{"formula": "trigonal CeCs₂ScSe₄", "sg": "P-3m1", "xc": "r²SCAN+rVV10", "energy separation between the spin-up and spin-down valence band maxima [eV]": 1.52, "opposite-spin CBM relative to the overall CBM [eV]": 0.04}
{"formula": "orthorhombic Au₃Ca₂", "sg": "Cmcm", "xc": "r2SCAN", "atomic volume [Å³ per atom]": 24}
{"formula": "monoclinic BiClF₃Rb", "sg": "C2/m", "xc": "r2SCAN", "r2SCAN gap without SOC [eV]": 4.62}
{"formula": "PdRhTe", "sg": "Pnma", "xc": "r2SCAN", "g(EF) [per eV per atom]": 0.53}
{"formula": "monoclinic AsBiNi", "sg": "P2₁/c", "xc": "r2SCAN", "ε2 at 3 eV excluding the intraband (Drude) term": 20, "ε2 at 5 eV excluding the intraband (Drude) term": 7.2}
{"formula": "Rh2ZnIn2", "sg": "Immm", "xc": "r2SCAN", "Rh 4d PDOS per atom integrated over occupied states": 8.6, "centroid of the occupied Rh 4d PDOS (EF = 0) [eV]": -2.31, "Zn 3d PDOS per atom integrated over occupied states": 10, "centroid of the occupied Zn 3d PDOS (EF = 0) [eV]": -7.27, "In 5s PDOS per atom integrated over occupied states": 1.1, "centroid of the occupied In 5s PDOS (EF = 0) [eV]": -5.97}
{"formula": "Sr2TmRuO6", "sg": "P21/c", "xc": "r2SCAN", "mean Ru spin magnetic moment including the spin polarization it induces [Bohr magnetons]": 2.91}
{"formula": "PaOICl", "sg": "R3m", "xc": "r²SCAN+rVV10", "site-resolved magnetic moment (Pa) [Bohr magnetons]": 0.65}
{"formula": "tetragonal CaLa₂Zn₂", "sg": "P4/mbm", "xc": "r2SCAN", "Js [T]": 0.096, "spin polarization at the Fermi level [%]": 37}
{"formula": "cubic NSn₂Sr₆", "sg": "Fm-3m", "xc": "r2SCAN", "K0 [GPa]": 31}
{"formula": "V2I3Br", "sg": "C2/m", "xc": "r²SCAN+U+rVV10", "principal component of the electric field gradient at the bromine site [×10²¹ V/m²]": -6.12, "ηQ(Br)": 0.56, "absolute value of the nuclear quadrupole coupling constant of bromine [MHz]": 45.7, "max. NQR freq. (Br) [MHz]": 24.0}
{"formula": "Hf3Rh4In", "sg": "R-3m", "xc": "r2SCAN", "shortest Hf–Rh bond length [Å]": 2.63, "shortest Rh–In bond length [Å]": 2.88}
{"formula": "cubic Ba₂FeO₆Y", "sg": "Fm-3m", "xc": "r²SCAN+U", "principal component of the electric field gradient at the barium site [×10²¹ V/m²]": 0.059, "ηQ(Ba)": 0.00, "absolute value of the nuclear quadrupole coupling constant of barium [MHz]": 0.339, "max. NQR freq. (Ba) [MHz]": 0.169, "principal component of the electric field gradient at the yttrium site [×10²¹ V/m²]": -0.012, "ηQ(Y)": 0.00}
{"formula": "orthorhombic ClIRa", "sg": "Pnma", "xc": "r²SCAN+rVV10", "mean Bader charge on radium atoms [e]": 1.60, "mean Bader charge on iodine atoms [e]": -0.76, "mean Bader charge on chlorine atoms [e]": -0.84}
{"formula": "tetragonal Br₇Fr₃Mn₂", "sg": "I4/mmm", "xc": "r²SCAN+U+rVV10", "mean Mn spin magnetic moment including the spin polarization it induces [Bohr magnetons]": 5}
{"formula": "monoclinic Cu₁₂Mo₃O₃₆S₅", "sg": "Pm", "xc": "r2SCAN", "formation energy relative to the convex hull [meV per atom]": 10, "E_coh per atom [eV atom⁻¹]": 4.51, "mass per unit volume [g/cm3]": 4.43}